DFT results

r2SCAN+D3(BJ) gives Al3As2Sb (space group I-4m2) (-1.5% uniaxial strain along [001]) a hole conductivity effective mass (directional harmonic mean) of 0.244 m_0.
PBE predicts that BaZrPI (space group R3m) (-1.6% biaxial strain in the (10-10) plane) (remark: doubtful) has an average DOS within approximately ±0.2 eV of the Fermi level of 0.339 states/eV per atom.
PBE gives wurtzite aluminum phosphide (space group P6_3mc) (-1% biaxial strain in the (0001) plane) (remark: without LO-TO splitting) a maximum zone-center phonon frequency (no LO-TO splitting) of 440 1/cm.
rigid-ion Morse (force field) predicts that Mg2ZnO3 (space group I4/mmm) (+1.6% biaxial strain in the (001) plane) has an energy relative to the unstrained structure of 4.578 meV atom⁻¹ and an average in-plane normal stress (+ tensile, − compressive) of 4.690 GPa.